{"formula": "α-cristobalite SiO2(101) with 4.9 single silanols per nm²", "case": "band of the O-H stretch of weakly hydrogen-bonded OH bonded to Si (the lower in wavenumber of 2 such; one mode per cell) at the reacting site after the step O-H* + BCl3 → O-BCl2* + HCl, 1.6 nm² cell", "xc": "DFT (PBEsol)", "remark": "not checked against measurements; the product may have lower forms", "IR band intensity per simulation cell (electric field along the surface normal) [km/mol]": 160}